DFT results

Within PBE+D3(BJ), SnCl4 (P2/c) is found to have a mean bond length between the Sn site and its 6 nearest neighbours of 2.495 angstrom.
Cd3PbSe2Te2 (Pm) was studied in DFT (LDA), where its calculated minimum direct band gap equals 0.861 eV.
K4OI2 (I4/mmm) (+2% biaxial strain in the (100) plane, other dimensions held) was studied in DFT-PBE, where its energy relative to the unstrained structure equals 2.505 meV/atom and its average of the two in-plane principal stresses (tension taken as positive) equals 0.572 GPa.
wurtzite AlP was studied in DFT-r2SCAN, where its V/N equals 20.5 Å^3/atom.
ZnHg2Te3 (Imm2) (+1.5% equibiaxial strain in (010), other strain components zero) was studied in PET-OMAD-S+D3(BJ) (machine-learned potential) (remark: without LO-TO splitting), where its maximum zone-center phonon frequency (no LO-TO splitting) equals 180 cm⁻¹.
RbO3Br (R3m) was studied in DFT-r2SCAN (remark: without LO-TO splitting), where its maximum zone-center phonon frequency (no LO-TO splitting) equals 793 cm⁻¹.
Within GFN1-xTB (tight binding), a sheet of WSe2 is found to have a calculated VBM–CBM gap of 2.04 eV.
Al2CoIr (Fm-3m) was studied in DFT-PBEsol, where its cell length a equals 5.848 angstrom, its theoretical density equals 10.13 g cm⁻³ and its average nearest-neighbor distance equals 2.532 angstrom.
ordered Sn0.2Si0.8C (I-4m2) was studied in DFT-PBE, where its cell length a equals 3.187 angstrom, its unit-cell parameter c equals 22.70 angstrom, its theoretical density equals 4.192 g cm⁻³ and its average nearest-neighbor distance equals 1.934 angstrom.
ordered Mg0.5Zn0.5Te (P3m1) (+1.5% (11-20) biaxial strain) was studied in RPBE, where its calculated VBM–CBM gap equals 1.15 eV.
Within DFT-PBE, Si5C3Ge2 (I-4m2) (at 6 GPa) (remark: doubtful: the k-mesh, or the interpolation on it, may be too coarse) is found to have a mean density of states in a window of roughly ±0.2 eV centred on EF of 0.164 states/eV per atom.
Within r²SCAN+rVV10, Ti2IrPtSi4 (Pm) (+0.5% uniaxial strain along [010]) is found to have a calculated VBM–CBM gap of 0.00 eV.